Computed values

Cu3Zn2O5 (space group P2) by r2SCAN -> volume 11.2 Å³/atom
ScCoNi3As4 (space group Pm) by r2SCAN+rVV10 -> volume 14.6 Å³/atom